GGA-PBE run on LaSnAlTiO6 (F-43m) finished: atomic volume = 11.7 Å³/atom